Calculated properties

When the (0001) surface of ThAu2 (P6/mmm, No. 191) is calculated with r2SCAN+rVV10, the surface energy is 1.47 J/m².

We ran r2SCAN+rVV10 on the (110) surface of Sc2PtSi (Amm2) and found that its surface energy is 1.57 J/m².

When the (101) surface of In2BiP (I-42d) is calculated with r2SCAN+rVV10, the surface energy is 0.68 J/m².

We ran r²SCAN on the (101) surface of CaTi2N3 (Immm, No. 71) and found that its surface energy is 1.71 J/m².

When the (100) surface of Y5Si2Sb2 (Cmce, No. 64) is calculated with r²SCAN, the surface energy is 0.71 J/m².

When the (311) surface of Ag3ZrTe4 (P-43m, No. 215) is calculated with r2SCAN+rVV10, the surface energy is 0.50 J/m².

We ran GGA-PBEsol on the (212) surface of ScZr2Sb (P42/mmc) and found that its surface energy is 1.41 J/m².

We ran r²SCAN on the (21-30) surface of klockmannite CuSe (P63/mmc, No. 194) and found that its surface energy is 0.35 J/m².

We ran r²SCAN on the (20-1) surface of InGaAl2O6 (Cm, No. 8) and found that its surface energy is 1.09 J/m².

When the (101) surface of defect chalcopyrite HgIn2Te4 is calculated with r2SCAN+rVV10, the surface energy is 0.42 J/m².

When the (111) surface of popovite (Cu5O2(AsO4)2) is calculated with r2SCAN+U, the surface energy is 0.61 J/m².

We ran r2SCAN+rVV10 on the (114) surface of Cu4MnTe4 (I-42m, No. 121) and found that its surface energy is 0.55 J/m².

When the (010) surface of InAsSe3 (Cmc21, No. 36) is calculated with r2SCAN+rVV10, the surface energy is 0.15 J/m².

We ran r2SCAN+rVV10 on the (0001) surface of GeSb2Se4 (R-3m, No. 166) and found that its surface energy is 0.16 J/m².

When the (010) surface of LiGeSbO5 (Cc) is calculated with r2SCAN+rVV10, the surface energy is 2.09 J/m².

We ran r²SCAN on the (120) surface of RuB4 (Pmmn) and found that its surface energy is 2.42 J/m².

We ran r²SCAN on the (121) surface of Cu3Au2 (P4/m, No. 83) and found that its surface energy is 1.19 J/m². Experimentally, Cu0.6Au0.4 (alloy) has a mean surface energy of 0.93 J/m² (1123 K).

When the (100) surface of Mg8In7WF40 (C2, No. 5) is calculated with r²SCAN (remark: perhaps lowered by a distortion), the surface energy is 0.73 J/m².

When the (111) surface of Ca7Ce8Re8AgH48 (F-43m) is calculated with r²SCAN, the surface energy is 0.72 J/m².

When the (101) surface of BaGaN (Cmcm, No. 63) is calculated with r²SCAN, the surface energy is 0.47 J/m².

We ran r2SCAN+rVV10 on the (101) surface of Cs3ZnBr5 (I4/mcm, No. 140) and found that its surface energy is 0.24 J/m².

When the (110) surface of CaMgZn (Amm2, No. 38) is calculated with r²SCAN, the surface energy is 0.75 J/m².

When the (001) surface of CaZr2Ir2 (I4/mmm, No. 139) is calculated with r²SCAN, the surface energy is 1.24 J/m².

When the (011) surface of Mn2Co2GaGe (Pmc21, No. 26) is calculated with r²SCAN, the surface energy is 1.35 J/m².